Computed values

Crystal, Space group, Case, Method, Resistivity at 300 K [μΩ cm]
Ti2Al3, C2/m, -, DFT-r2SCAN, 61.9
Ta5WCN5, "P3m1, No. 156", -, DFT-PBEsol, 41.7
ZrTaGa, Imma, -, DFT-PBEsol, 49.0
Mo4SnGeC2, "P-6m2, No. 187", with the lattice vectors of Mo4AlGeC2, DFT-PBEsol, 35.6
BaRuAs, "P4/nmm, No. 129", -, DFT-PBEsol, 58.9
Hf4CN3, "Cmmm, No. 65", -, DFT-PBEsol, 12.0
Rh2AgGa3, "P4/mmm, No. 123", -, DFT-PBEsol, 31.6
Zr3HfCN3, Amm2, on the lattice of Zr3NbCN3, DFT-r2SCAN, 14.1
ZrNb3C4, "I4/mmm, No. 139", -, DFT-PBEsol, 22.1
SrMgAl, P4/nmm, -, DFT-r2SCAN, 20.9
YNi2Al, "P63/mmc, No. 194", with the lattice vectors of ScNi2Al, DFT-r2SCAN, 15.6
CsC8 (caesium graphite), "P6/mmm, No. 191", -, DFT-PBEsol, 16.8
ZrInGa2, "I-4m2, No. 119", -, DFT-r2SCAN, 12.1
GaAlNAs, "P3m1, No. 156", pressure: 9 GPa, DFT-r2SCAN, 41.0
TaInS2, "P-6m2, No. 187", uniaxial strain ∥ [0001]: +1.2%, DFT-r2SCAN, 42.7
ZrNiGe2, "P4/nmm, No. 129", -, DFT-PBEsol, 25.7
Zr4AuGe, I422, -, DFT-PBEsol, 96.8
MgHf4InC2, "P-6m2, No. 187", -, DFT-PBEsol, 20.2
Rh2PtIn, "P4/mmm, No. 123", -, DFT-r2SCAN, 10.5
Ta5W4, "P-3m1, No. 164", -, DFT-PBEsol, 8.6
La2AuO2, "I4/mmm, No. 139", with the lattice vectors of Y2AuO2, DFT-r2SCAN, 14.7
Mo4Rh, R-3m, -, DFT-PBEsol, 38.7
YAu2Sn, I4/mmm, -, DFT-PBEsol, 17.9
YAu2Mg2, "I4/mmm, No. 139", with the lattice vectors of YAu2Al2, DFT-PBEsol, 19.6